Relaxed structures from a DFT study of an O vacancy near the interface of HfO2 on GaAs(110)

They can include metastable forms and reference structures, such as a clean host or a free molecule. Learned potentials proposed many of the starting structures, and made any amorphous part.

A periodic cell (As96Ga96H8Hf78O155, charge +2), relaxed in HSE06:
433
Lattice="11.3358 12.0234 0 -11.3358 12.0234 0 -0.0142 0.5917 27.5038" pbc="T T T"
As -4.276 12.154 0.009
Ga -3.113 14.312 0.146
Ga 8.216 14.297 0.067
As -10.099 12.143 0.282
As 1.261 12.14 0.325
As -4.425 16.414 0.312
As 6.912 16.395 0.281
As 1.331 4.049 0.439
Ga -8.506 14.075 0.426
Ga 2.835 14.087 0.438
As 1.318 16.074 0.432
Ga -2.64 10.383 0.487
Ga 8.694 10.393 0.461
Ga -2.827 6.168 0.631
Ga -8.695 10.166 0.573
Ga 2.673 10.165 0.581
Ga -2.82 18.207 0.64
As 1.304 8.09 0.725
As -3.996 8.322 0.658
As 7.344 8.332 0.658
As 1.263 20.121 0.705
Ga 2.634 6.035 0.801
Ga 2.609 18.072 0.794
As -1.523 2.176 2.174
Ga -5.49 12.212 2.199
Ga 5.852 12.219 2.185
As -1.513 14.203 2.211
Ga 0.02 0.234 2.388
As -7.028 10.244 2.365
As 4.325 10.248 2.371
Ga 0.018 12.251 2.414
As -7.036 14.144 2.41
As 4.301 14.146 2.417
Ga -5.675 16.198 2.422
Ga 5.659 16.199 2.406
Ga -0.028 4.08 2.46
As 4.329 6.212 2.5
Ga -5.636 8.242 2.505
Ga 5.709 8.243 2.509
Ga -0.021 16.114 2.466
As 4.317 18.235 2.494
As -1.376 22.28 2.542
As -1.38 6.135 2.565
As -1.377 10.252 2.564
As -1.375 18.165 2.572
Ga -0.088 8.201 2.691
Ga -0.085 20.23 2.704
As 7.085 12.193 4.338
Ga -2.817 14.175 4.312
Ga 8.52 14.178 4.284
As 1.467 4.145 4.413
Ga -8.459 10.235 4.396
Ga 2.875 10.239 4.388
As -9.899 12.228 4.415
As -4.257 12.191 4.355
As 1.439 12.234 4.432
Ga -8.415 14.175 4.436
Ga 2.924 14.183 4.447
As -4.252 16.166 4.427
As 1.472 16.176 4.416
As 7.078 16.167 4.42
Ga -2.863 6.145 4.505
Ga 2.857 6.178 4.469
As -4.227 8.19 4.504
As 1.478 8.206 4.527
As 7.113 8.192 4.504
Ga -2.842 10.219 4.511
Ga 8.502 10.218 4.496
Ga -2.858 18.172 4.51
Ga 2.865 18.206 4.486
As 1.478 20.23 4.553
As -1.399 2.163 6.322
As -1.398 14.197 6.344
Ga 0.035 4.152 6.404
As -7.072 10.191 6.428
As 4.263 10.201 6.411
Ga -11.306 12.19 6.436
Ga -5.645 12.182 6.374
Ga 5.696 12.189 6.357
Ga -5.648 16.173 6.443
Ga 0.039 16.19 6.404
Ga 5.686 16.181 6.447
As -1.39 6.16 6.466
As 4.286 6.164 6.462
Ga -5.655 8.187 6.485
Ga 0.012 8.179 6.478
Ga 5.673 8.191 6.476
As -1.382 10.193 6.49
Ga 0.029 12.207 6.454
As -7.06 14.175 6.471
As 4.278 14.181 6.48
As -1.39 18.193 6.471
As 4.284 18.195 6.495
Ga 0.029 20.203 6.529
As -1.384 22.207 6.483
Ga 8.521 14.182 8.325
As 1.459 4.149 8.411
As 1.47 8.165 8.43
Ga -8.479 10.173 8.445
Ga 2.838 10.207 8.409
As -4.21 12.17 8.37
As 7.125 12.165 8.35
Ga -2.809 14.19 8.352
As -4.231 16.183 8.446
As 1.463 16.201 8.402
Ga -2.823 6.154 8.454
Ga 2.867 6.152 8.452
As -4.22 8.177 8.488
As 7.097 8.182 8.475
Ga -2.792 10.173 8.494
Ga 8.548 10.163 8.492
As -9.916 12.163 8.477
As 1.417 12.202 8.497
Ga -8.484 14.148 8.465
Ga 2.862 14.188 8.483
As 7.098 16.178 8.46
Ga -2.818 18.193 8.461
Ga 2.882 18.197 8.513
As 1.451 20.183 8.525
As -1.367 2.151 10.316
Ga -5.636 12.142 10.348
Ga 5.678 12.173 10.313
As -1.368 14.225 10.348
Ga 0.057 4.137 10.397
As -1.377 6.136 10.45
Ga 0.042 8.123 10.386
As 4.215 10.203 10.419
Ga -5.679 16.155 10.43
Ga 0.066 16.215 10.385
As 4.287 6.164 10.454
Ga -5.639 8.18 10.486
Ga 5.658 8.214 10.46
As -1.322 10.149 10.509
As -7.093 10.164 10.47
Ga 0.024 12.218 10.542
As -7.067 14.138 10.47
As 4.267 14.174 10.498
Ga 5.667 16.198 10.472
As -1.42 18.176 10.471
Ga 0.056 20.131 10.544
As -1.359 22.139 10.522
Ga 0.016 24.176 10.507
As 4.278 18.206 10.555
As 7.223 12.12 12.212
As -4.024 12.161 12.235
Ga 8.435 14.223 12.183
As 1.545 8.095 12.347
Ga -2.833 14.297 12.277
As 1.52 4.081 12.389
Ga -2.841 6.177 12.406
Ga 2.759 10.24 12.412
As 1.524 16.175 12.356
Ga -2.968 18.208 12.378
Ga 2.965 6.055 12.508
As -4.26 8.158 12.535
As 6.975 8.183 12.506
Ga -8.575 10.14 12.463
Ga -2.775 10.076 12.471
Ga 8.544 10.079 12.513
As -4.338 16.194 12.472
As 7.085 16.2 12.497
As -9.924 12.178 12.56
As 1.372 12.236 12.635
Ga -8.376 14.085 12.559
Ga 2.929 14.158 12.587
As 1.467 20.085 12.583
Ga 2.998 18.124 12.692
Ga 5.615 12.066 13.946
Ga -0.168 8.217 13.966
Ga -5.621 12.033 13.959
As -1.417 2.169 14.147
Ga -0.026 4.218 14.223
As -1.322 14.336 14.224
Ga -0.001 16.502 14.184
As -7.163 10.173 14.38
As 4.062 10.198 14.392
As -1.671 18.235 14.416
Ga -0.148 20.182 14.427
As -1.41 6.205 14.522
Ga 5.501 8.209 14.517
Ga -0.089 24.183 14.53
Ga -5.686 8.191 14.57
As -6.992 14.006 14.567
As 4.327 14.061 14.589
Ga -5.683 16.114 14.565
Ga 5.752 16.105 14.596
As 4.114 6.095 14.67
Ga -0.14 12.256 14.665
As -1.497 22.204 14.651
As -1.356 10.117 14.766
As 4.346 18.13 14.795
H 8.935 14.24 15.295
H -2.354 14.356 15.334
O 1.124 17.074 15.488
O -4.855 11.628 15.647
O 6.368 11.642 15.617
H 6.418 8.321 15.777
H -4.765 8.458 15.802
O 0.812 4.083 15.947
O -4.354 16.15 15.987
O 7.104 16.013 16.051
O 0.402 0.807 16.307
O 0.361 20.039 16.326
Hf -7.01 11.864 16.564
Hf 4.281 11.865 16.647
O 0.04 12.756 16.552
Hf 1.801 5.789 16.683
Hf -3.029 17.635 16.74
Hf -2.959 5.535 16.762
Hf 1.513 18.283 16.888
Hf -0.315 2.678 17.064
O -1.86 3.926 17.129
O -2.765 7.923 17.219
O -2.721 19.909 17.181
O -2.308 15.83 17.327
Hf -1.176 21.102 17.288
Hf -1.341 9.235 17.45
O -8.64 10.718 17.433
Hf 7.159 11.573 17.392
O -5.49 13.266 17.446
O -4.844 18.309 17.443
O -4.809 6.205 17.452
O 2.683 10.694 17.496
Hf -4.235 11.639 17.487
O -8.179 13.152 17.521
O 2.986 13.183 17.456
O 3.178 7.32 17.584
O 5.67 13.115 17.557
O 8.288 13.282 17.597
O 3.183 19.507 17.614
O 3 4.721 17.67
Hf -0.958 14.361 17.728
Hf 6.811 14.732 17.655
Hf -4.356 14.9 17.688
O 5.293 10.425 17.778
O -6.029 10.532 17.785
O 8.949 10.664 17.761
O 5.003 15.767 17.82
O 2.828 16.941 17.755
O 0.387 6.005 17.919
O -2.439 10.744 17.905
O -2.831 13.34 17.857
Hf -10.02 12.211 18.046
O -6.161 15.818 17.976
Hf 4.605 17.936 17.983
Hf 4.673 5.902 18.127
Hf 1.251 12.159 18.096
O 0.182 17.614 18.136
O 1.318 2.608 18.193
O 1.034 14.498 18.245
Hf 3.16 15.024 18.39
Hf 3.658 9.219 18.484
Hf -7.688 9.274 18.484
Hf -7.932 14.887 18.513
O 0.101 10.371 18.591
O -2.6 5.909 18.718
O -2.634 18.003 18.736
O 0.017 22.635 18.659
O -0.483 1.222 18.797
Hf -3.984 7.517 18.917
Hf -3.962 19.582 18.93
O -0.715 20.095 19.048
O -0.85 8.025 19.08
O -6.121 7.716 19.195
O 5.215 7.707 19.232
O -0.547 12.928 19.184
Hf 9.411 11.952 19.374
O 7.302 11.792 19.497
Hf -0.732 5.965 19.612
O -4.209 11.845 19.579
O 7.165 15.269 19.615
Hf -2.159 11.864 19.736
O -4.157 15.28 19.737
O -0.953 15.44 19.717
Hf -0.826 18.124 19.694
O -0.743 3.791 19.751
O 7.588 9.247 19.842
O -3.802 9.292 19.765
O 2.088 21.165 19.844
O 2.128 9.048 19.864
O -9.376 12.779 19.949
O 1.915 12.705 20.004
O 4.33 14.184 20.039
O 4.933 17.245 19.954
O 2.366 3.763 20.086
O -6.894 14.114 20.148
O 2.24 15.764 20.08
O -6.448 17.258 20.073
O -7.161 10.341 20.232
O 4.193 10.316 20.198
Hf 0.732 2.527 20.37
Hf 0.131 9.188 20.368
Hf 0.105 21.354 20.372
Hf 0.707 14.443 20.475
Hf 6.275 10.518 20.623
Hf -5.115 10.447 20.719
Hf -2.508 3.543 20.845
O -4.138 6.86 20.831
O 9.06 13.443 20.808
O -4.113 18.844 20.837
Hf 5.542 15.492 20.941
O 0.68 6.41 21.026
O -1.255 10.635 21.05
Hf -2.545 15.489 21.002
O -1.291 22.803 20.994
O -2.463 13.337 21.093
Hf -5.771 15.493 21.084
O 0.649 18.408 21.085
O -1.951 5.459 21.201
O -1.954 17.384 21.243
Hf 5.253 6.835 21.319
Hf -7.883 12.612 21.305
Hf 3.474 12.658 21.261
Hf 5.217 18.782 21.275
O 3.252 19.108 21.406
O 3.286 7.098 21.48
Hf 2.3 5.19 21.586
O 5.398 12.128 21.598
Hf 2.238 17.189 21.574
O -1.273 20.171 21.615
O -1.277 8.113 21.711
Hf 3.112 9.194 21.746
O -5.977 12.069 21.711
Hf 3.091 21.188 21.739
O -6.077 8.806 21.89
O 5.281 8.847 21.899
O 0.219 1.336 22.002
O 0.943 3.733 22.11
O 0.139 13.338 22.129
O 0.874 15.74 22.141
O 7.236 16.393 22.062
O 1.128 8.958 22.227
O -4.125 16.384 22.185
O 4.136 16.366 22.226
O 1.101 21.003 22.203
O 7.488 10.864 22.329
O -7.215 16.305 22.321
O -3.809 10.869 22.354
Hf -3.172 6.329 22.585
O -8.337 11.056 22.584
O 3.054 11.095 22.565
O 2.876 13.948 22.585
Hf -3.197 18.323 22.631
Hf 9.709 12.967 22.726
O -8.42 13.9 22.65
O 5.924 14.372 22.682
Hf -2.164 21.67 22.687
O -1.998 3.043 22.752
Hf -2.128 9.621 22.774
O -5.393 14.342 22.786
O -2.013 15.079 22.933
Hf -1.668 12.979 22.978
Hf 0.19 19.319 23.046
Hf 0.2 7.284 23.071
O -5.463 6.524 23.19
O -5.454 18.558 23.218
O -3.602 8.313 23.339
O -3.594 20.331 23.318
O 1.785 5.934 23.389
Hf 6.258 12.305 23.38
O 1.784 17.965 23.387
Hf -5.082 12.277 23.463
O -1.351 6.1 23.619
O -1.365 18.141 23.62
Hf 0.97 2.441 23.715
O 10.035 11.195 23.712
O -1.294 11.182 23.83
Hf 0.959 14.467 23.777
Hf -5.558 8.644 23.926
Hf 5.805 8.701 23.928
O -7.828 8.825 23.94
O 7.945 13.194 23.921
Hf 4.239 15.102 23.95
Hf 7.625 15.231 23.938
O 3.537 8.886 23.956
Hf -7.112 15.07 24.046
O -3.427 13.184 24.114
Hf -3.736 15.23 24.09
O -1.105 20.681 24.139
O -1.08 8.631 24.205
O -5.82 10.6 24.316
O 5.547 10.649 24.318
O -0.627 1.477 24.509
O -3.517 5.341 24.454
O -6.744 12.978 24.546
O 4.59 13.012 24.458
O -3.528 17.383 24.526
Hf -7.943 11.397 24.573
Hf 3.429 11.402 24.561
O -9.63 12.469 24.668
O 1.731 12.462 24.683
O -0.602 13.505 24.678
O 4.005 5.057 24.838
O 2.441 15.276 24.84
O 4.022 17.082 24.8
O 2.405 3.248 24.857
O 0.178 4.266 24.887
O 0.191 16.289 24.893
O 5.952 15.572 24.971
O -5.413 15.593 25.076
O 0.851 19.346 25.147
O 0.885 7.309 25.173
Hf -5.53 17.741 25.248
Hf 5.838 17.705 25.205
Hf 2.019 5.282 25.298
Hf 2.038 17.303 25.284
O 0.936 21.938 25.314
Hf -0.064 23.732 25.343
Hf -1.526 5.114 25.367
O 0.963 9.895 25.353
Hf -0.004 11.688 25.443
Hf -1.51 17.154 25.382
O -5.637 7.619 25.573
O 5.689 7.666 25.572
O -2.52 3.385 25.741
Hf 2.553 8.567 25.683
Hf 2.515 20.584 25.667
O -2.504 15.441 25.829
Hf -0.633 20.642 26.046
Hf -0.599 8.589 26.105
O -7.941 10.326 26.31
O 3.421 10.343 26.319
O 3.111 6.798 26.429
O 3.081 18.819 26.413
O -1.597 6.799 26.573
O -1.315 10.448 26.622
O -1.603 18.847 26.564
O -1.356 22.501 26.552
H -7.448 14.646 26.78
H 3.887 14.649 26.792
H -4.911 8.86 26.967
H 6.425 8.856 26.972
As 7.031 12.739 27.481

A periodic cell (As96Ga96H8Hf78O155, charge +1, net moment 1 μB), relaxed in HSE06:
433
Lattice="11.3358 12.0234 0 -11.3358 12.0234 0 -0.0142 0.5917 27.5038" pbc="T T T"
As -4.274 12.156 0.009
Ga -3.11 14.315 0.136
Ga 8.216 14.303 0.066
As -10.098 12.146 0.28
As 1.258 12.141 0.323
As -4.425 16.415 0.306
As 6.909 16.4 0.279
As 1.329 4.051 0.441
Ga -8.507 14.078 0.429
Ga 2.833 14.087 0.437
As 1.321 16.077 0.43
Ga -2.638 10.384 0.487
Ga 8.695 10.394 0.457
Ga -2.825 6.17 0.632
Ga -8.694 10.169 0.567
Ga 2.668 10.165 0.581
Ga -2.82 18.209 0.634
As 1.296 8.092 0.726
As -3.995 8.323 0.657
As 7.342 8.334 0.656
As 1.262 20.125 0.7
Ga 2.631 6.04 0.8
Ga 2.609 18.077 0.79
As -1.524 2.179 2.176
Ga -5.488 12.214 2.202
Ga 5.851 12.22 2.188
As -1.513 14.205 2.209
Ga 0.02 0.236 2.387
As -7.027 10.246 2.363
As 4.321 10.248 2.373
Ga 0.018 12.253 2.415
As -7.036 14.146 2.413
As 4.3 14.148 2.417
Ga -5.675 16.201 2.42
Ga 5.66 16.201 2.405
Ga -0.026 4.082 2.465
As 4.325 6.214 2.502
Ga -5.635 8.243 2.507
Ga 5.708 8.244 2.509
Ga -0.019 16.115 2.464
As 4.316 18.238 2.492
As -1.377 22.281 2.541
As -1.38 6.137 2.569
As -1.377 10.252 2.566
As -1.375 18.167 2.568
Ga -0.085 8.201 2.701
Ga -0.083 20.232 2.701
As 7.083 12.193 4.342
Ga -2.816 14.177 4.312
Ga 8.519 14.179 4.288
As 1.466 4.147 4.421
Ga -8.458 10.237 4.397
Ga 2.873 10.238 4.396
As -9.899 12.231 4.415
As -4.255 12.192 4.357
As 1.438 12.234 4.435
Ga -8.414 14.178 4.441
Ga 2.924 14.182 4.448
As -4.253 16.168 4.426
As 1.472 16.176 4.415
As 7.077 16.169 4.42
Ga -2.86 6.146 4.511
Ga 2.858 6.18 4.477
As -4.227 8.191 4.506
As 1.474 8.206 4.547
As 7.111 8.193 4.504
Ga -2.838 10.219 4.517
Ga 8.501 10.219 4.497
Ga -2.857 18.173 4.508
Ga 2.866 18.208 4.487
As 1.477 20.232 4.551
As -1.402 2.165 6.326
As -1.398 14.196 6.345
Ga 0.035 4.154 6.417
As -7.071 10.193 6.429
As 4.258 10.198 6.421
Ga -11.307 12.193 6.438
Ga -5.641 12.184 6.381
Ga 5.694 12.186 6.363
Ga -5.648 16.176 6.448
Ga 0.039 16.19 6.406
As -1.392 6.161 6.476
As 4.282 6.166 6.471
Ga -5.653 8.189 6.49
Ga 0.016 8.178 6.512
Ga 5.673 8.191 6.479
As -1.383 10.191 6.499
Ga 0.029 12.204 6.46
As -7.06 14.177 6.477
As 4.278 14.181 6.481
Ga 5.687 16.181 6.451
As -1.39 18.194 6.469
As 4.285 18.196 6.495
Ga 0.028 20.204 6.528
As -1.385 22.209 6.483
Ga 8.519 14.182 8.334
As 1.458 4.153 8.423
Ga -8.479 10.178 8.447
Ga 2.832 10.195 8.425
As -4.209 12.169 8.376
As 7.12 12.163 8.358
Ga -2.807 14.188 8.358
As -4.231 16.183 8.449
As 1.465 16.199 8.401
Ga -2.819 6.155 8.471
Ga 2.865 6.159 8.468
As -4.22 8.178 8.492
As 1.455 8.16 8.483
As 7.096 8.182 8.477
Ga -2.785 10.172 8.512
Ga 8.547 10.164 8.495
As -9.915 12.169 8.477
As 1.415 12.195 8.501
Ga -8.482 14.155 8.475
Ga 2.857 14.18 8.483
As 7.096 16.179 8.463
Ga -2.818 18.193 8.461
Ga 2.882 18.197 8.514
As 1.454 20.185 8.522
As -1.363 2.158 10.319
Ga 5.666 12.16 10.321
As -1.363 14.217 10.349
Ga 0.06 4.15 10.418
As 4.199 10.191 10.441
Ga -5.63 12.146 10.362
Ga -5.683 16.16 10.436
Ga 0.065 16.209 10.385
As -1.389 6.137 10.472
As 4.28 6.163 10.471
Ga 0.045 8.117 10.478
Ga -5.638 8.189 10.493
Ga 5.652 8.21 10.462
As -1.323 10.142 10.524
As -7.096 10.171 10.47
As -7.069 14.142 10.481
As 4.259 14.166 10.496
Ga 5.657 16.189 10.471
As -1.413 18.175 10.466
Ga 0.06 20.132 10.542
As -1.353 22.142 10.519
Ga 0.017 24.182 10.509
Ga 0.026 12.203 10.554
As 4.281 18.208 10.552
As -4.007 12.137 12.235
As 7.228 12.12 12.207
Ga 8.432 14.228 12.181
Ga -2.838 14.282 12.273
As 1.513 4.109 12.417
Ga -2.861 6.182 12.426
Ga 2.734 10.193 12.443
As 1.526 16.169 12.354
Ga -2.963 18.206 12.372
Ga 2.957 6.106 12.537
As 1.482 8.083 12.473
As -4.258 8.176 12.529
As 6.985 8.184 12.497
Ga -8.571 10.148 12.469
Ga -2.713 10.061 12.533
Ga 8.55 10.08 12.509
As -4.326 16.19 12.465
As 7.069 16.196 12.488
As -9.922 12.187 12.56
As 1.37 12.216 12.647
Ga -8.387 14.108 12.571
Ga 2.916 14.138 12.584
As 1.474 20.088 12.578
Ga 2.999 18.12 12.686
Ga -5.618 12.039 13.947
Ga 5.623 12.06 13.942
As -1.424 2.166 14.149
Ga -0.08 4.259 14.224
As -1.323 14.327 14.219
Ga -0.002 16.491 14.181
As -7.162 10.18 14.387
As 4.083 10.195 14.397
As -1.663 18.235 14.407
Ga -0.142 20.182 14.42
As -1.503 6.202 14.515
Ga 0.101 8.11 14.471
Ga 5.526 8.207 14.518
Ga -0.09 24.19 14.526
Ga -5.682 8.194 14.558
As -6.979 14.016 14.563
As 4.322 14.048 14.579
Ga -5.671 16.13 14.555
Ga 5.738 16.092 14.585
As -1.489 22.204 14.649
As 4.152 6.102 14.684
As -1.347 10.088 14.732
Ga -0.164 12.232 14.673
As 4.345 18.131 14.788
H 8.911 14.213 15.283
H -2.356 14.367 15.326
O 1.121 17.061 15.489
O -4.849 11.634 15.635
O 6.384 11.655 15.616
H 6.463 8.345 15.761
H -4.776 8.45 15.803
O 0.774 4.138 15.941
O 7.086 15.984 16.044
O -4.336 16.155 15.976
O 0.408 0.83 16.301
O 0.374 20.037 16.317
Hf -6.989 11.887 16.57
Hf 4.28 11.876 16.638
O 0.047 12.771 16.554
Hf 1.755 5.887 16.694
Hf -3.022 17.645 16.731
Hf -2.969 5.478 16.755
Hf 1.53 18.282 16.874
Hf -0.294 2.712 17.035
O -1.923 3.852 17.179
O -2.765 7.995 17.236
O -2.709 19.907 17.175
O -2.294 15.846 17.32
Hf -1.165 21.102 17.282
O -4.796 6.204 17.444
Hf -1.289 9.236 17.395
O -8.626 10.738 17.433
Hf 7.146 11.542 17.398
O -5.469 13.266 17.438
O -4.837 18.319 17.431
O 2.682 10.712 17.499
Hf -4.2 11.638 17.464
O -8.167 13.174 17.524
O 2.996 13.198 17.452
O 3.006 4.75 17.606
O 3.163 7.342 17.606
O 5.676 13.109 17.559
O 8.294 13.242 17.643
O 3.198 19.512 17.613
Hf -0.945 14.377 17.712
Hf 6.831 14.713 17.665
Hf -4.347 14.906 17.673
O 2.848 16.942 17.742
O 5.29 10.421 17.767
O -6.008 10.539 17.782
O 8.94 10.643 17.766
O -2.812 13.351 17.831
O 5.025 15.766 17.836
O -2.41 10.749 17.89
O 0.412 5.884 18.012
Hf -10.015 12.23 18.04
O -6.15 15.828 17.957
Hf 4.619 17.939 17.982
Hf 4.667 5.911 18.094
Hf 1.258 12.182 18.096
O 0.205 17.625 18.133
O 1.32 2.619 18.184
O 1.048 14.516 18.239
Hf 3.177 15.031 18.391
Hf 3.653 9.231 18.481
Hf -7.678 9.288 18.471
Hf -7.94 14.934 18.484
O 0.089 10.421 18.623
O 0.022 22.642 18.638
O -2.579 5.939 18.699
O -2.626 18.008 18.732
O -0.474 1.234 18.801
Hf -3.961 7.536 18.896
Hf -3.959 19.583 18.923
O -0.78 8.025 19.043
O -0.704 20.098 19.043
O -6.103 7.727 19.186
O 5.217 7.713 19.224
O -0.534 12.965 19.184
Hf 9.402 11.975 19.349
O 7.288 11.78 19.503
Hf -0.742 5.986 19.645
O -4.176 11.847 19.559
O 7.164 15.271 19.622
Hf -2.119 11.85 19.702
O -4.152 15.285 19.724
O -0.939 15.473 19.711
Hf -0.816 18.119 19.687
O -0.749 3.795 19.78
O -3.778 9.293 19.791
O 2.094 21.178 19.834
O 2.128 9.064 19.866
O 7.584 9.24 19.852
O -9.381 12.779 19.948
O 1.924 12.723 20.003
O 4.338 14.186 20.049
O 4.922 17.255 19.963
O 2.36 3.786 20.07
O -6.903 14.135 20.128
O 2.252 15.777 20.076
O -6.454 17.261 20.05
O 4.195 10.326 20.199
O -7.153 10.35 20.218
Hf 0.733 2.537 20.361
Hf 0.134 9.204 20.359
Hf 0.106 21.368 20.358
Hf 0.714 14.461 20.466
Hf 6.275 10.514 20.634
Hf -5.101 10.466 20.697
Hf -2.509 3.535 20.849
O -4.125 6.859 20.818
O 9.047 13.439 20.811
O -4.116 18.836 20.827
Hf -2.54 15.488 20.986
Hf 5.542 15.502 20.95
O -1.294 22.809 20.98
O 0.678 6.414 21.059
O -1.25 10.65 21.062
O -2.447 13.339 21.067
Hf -5.769 15.501 21.062
O 0.654 18.409 21.085
O -1.964 5.452 21.213
O -1.951 17.387 21.239
Hf 5.249 6.834 21.301
Hf -7.876 12.625 21.286
Hf 3.478 12.66 21.263
Hf 5.232 18.816 21.25
O 3.26 19.119 21.404
O 3.284 7.104 21.473
Hf 2.302 5.194 21.583
O 5.398 12.125 21.611
Hf 2.253 17.198 21.572
O -1.268 20.175 21.605
O -1.277 8.116 21.69
Hf 3.11 9.198 21.745
O -5.967 12.086 21.689
Hf 3.093 21.201 21.725
O -6.074 8.826 21.881
O 5.278 8.845 21.896
O 0.215 1.346 21.997
O 0.955 3.736 22.112
O 0.148 13.345 22.119
O 0.888 15.747 22.139
O 7.231 16.391 22.071
O 1.128 8.964 22.227
O 4.128 16.35 22.237
O -4.119 16.383 22.174
O 1.103 21.012 22.192
O 7.49 10.866 22.338
O -7.208 16.315 22.309
O -3.81 10.874 22.351
Hf -3.182 6.33 22.584
O -8.327 11.068 22.57
O 3.053 11.096 22.567
O -8.416 13.906 22.639
O 2.88 13.941 22.597
Hf -3.196 18.323 22.618
Hf 9.709 12.968 22.721
O 5.926 14.369 22.69
Hf -2.16 21.674 22.674
O -2 3.042 22.758
Hf -2.131 9.623 22.761
O -5.392 14.348 22.771
O -2.008 15.076 22.918
Hf -1.663 12.976 22.95
Hf 0.193 19.325 23.034
Hf 0.203 7.286 23.063
O -5.465 6.532 23.175
O -5.455 18.558 23.207
O -3.603 8.317 23.333
O -3.592 20.331 23.305
O 1.794 5.941 23.394
Hf -5.078 12.284 23.446
Hf 6.261 12.304 23.389
O 1.791 17.975 23.385
O -1.354 6.108 23.617
O -1.363 18.148 23.613
Hf 0.975 2.44 23.709
O 10.042 11.197 23.704
O -1.296 11.184 23.822
Hf 0.961 14.468 23.769
Hf -5.557 8.654 23.916
Hf 5.81 8.697 23.921
O -7.828 8.841 23.935
O 7.948 13.193 23.928
Hf 7.622 15.23 23.94
O 3.536 8.886 23.957
Hf -7.108 15.075 24.031
Hf 4.237 15.097 23.958
O -3.423 13.187 24.096
Hf -3.732 15.23 24.072
O -1.105 20.686 24.131
O -1.084 8.635 24.195
O -5.818 10.609 24.31
O 5.547 10.644 24.32
O -0.624 1.479 24.507
O -3.52 5.344 24.454
O -6.741 12.984 24.535
O 4.593 13.008 24.47
O -3.525 17.383 24.514
Hf -7.936 11.4 24.561
Hf 3.429 11.4 24.561
O -9.628 12.468 24.659
O 1.731 12.46 24.685
O -0.602 13.505 24.662
O 4.009 5.058 24.834
O 2.437 15.278 24.843
O 4.021 17.084 24.802
O 2.41 3.248 24.85
O 0.18 4.27 24.885
O 0.191 16.295 24.888
O 5.951 15.577 24.976
O -5.408 15.592 25.063
O 0.85 19.351 25.142
O 0.881 7.312 25.174
Hf -5.524 17.74 25.235
Hf 5.837 17.712 25.195
Hf 2.022 5.281 25.294
Hf 2.037 17.307 25.279
O 0.935 21.94 25.31
Hf -0.062 23.735 25.337
Hf -1.524 5.119 25.361
O 0.959 9.896 25.351
Hf -0.01 11.691 25.433
Hf -1.511 17.159 25.372
O -5.638 7.627 25.562
O 5.699 7.663 25.566
O -2.518 3.39 25.744
Hf 2.549 8.567 25.679
Hf 2.515 20.591 25.659
O -2.504 15.444 25.82
Hf -0.634 20.645 26.036
Hf -0.603 8.592 26.095
O -7.942 10.333 26.303
O 3.417 10.341 26.32
O 3.11 6.8 26.428
O 3.08 18.826 26.409
O -1.357 22.504 26.546
O -1.599 6.802 26.571
O -1.319 10.451 26.617
O -1.605 18.85 26.557
H 3.887 14.648 26.792
H -7.448 14.65 26.784
H -4.91 8.858 26.966
H 6.423 8.857 26.97
As 7.032 12.742 27.484
